MgZn2-type UNi2, neutral U antisite on the Ni site (site 2 of 2), 36 atoms per supercell | LDA | density of states within about 0.4 eV of the Fermi energy 1.921 states/eV per atom | near-EF spin polarization 12.70 % | net magnetic moment of the simulation cell (spin only) 9.272 Bohr magnetons | max. atomic spin moment ms 0.937 Bohr magnetons
AgCu3Zn4 (P4/mmm, tetragonal), Ga substitutional on Cu (site 3 of 3), 1 in every 12 substituted | r2SCAN | substitution energy E_sub 0.39 eV
CsRbCd2P2 (P-3m1, trigonal), neutral Cd antisite on the P site, 24 atoms per supercell | PBEsol | net magnetic moment of the simulation cell (spin only) 0.963 Bohr magnetons | max. atomic spin moment ms 0.072 Bohr magnetons
lithium cadmium borate (P-6, hexagonal), neutral Li antisite on the Cd site, 36-atom host supercell, chemical potentials taken from the elemental phases | r2SCAN+rVV10 (remark: doubtful: it includes the strain energy of another functional's geometry) | energy of formation 0.40 eV
MnNiF6 (R-3, rhombohedral), (11-20) surface plane, slab thickness = 12.4 Å | r2SCAN+rVV10 (remark: doubtful: the gap is so narrow that the bands may be crossed or inverted) | calculated energy band gap 0.12 eV
Zr2Ti2CrN5 (I4/mmm, tetragonal), neutral Zr vacancy, 50-atom host supercell, chemical potentials taken from the elemental phases | SevenNet-0 (machine-learned potential) | energy of formation 2.67 eV
1T-platinum disulphide, Ca substitutional on Pt, 1 in every 9 substituted | r2SCAN+rVV10 | calculated widest DOS gap near the Fermi level EF 0.491 eV | calculated highest occupied to lowest unoccupied eigenvalue gap 0.000 eV [experiment: undoped PtS2 (P-3m1): band gap 0.95 eV (layer-type structure)]
InGa3P3As (R3m) | r2SCAN | heat of formation -0.43 eV per atom